Calculated properties

When the Zn_Ga–Si_Ga center in monoclinic ZnGaInO4 (P2/m) (row-ordered Ga/Zn, q = +1, S = 1/2, approximately C1 symmetry) is calculated with HSE06, the total spin population on the Ga atoms is -0.01 electrons, the total spin population on the In atoms is 0.00 electrons, the total spin population on the O atoms is 1.01 electrons, the total spin population on the Si atoms is 0.00 electrons and the total spin population on the Zn atoms is 0.01 electrons.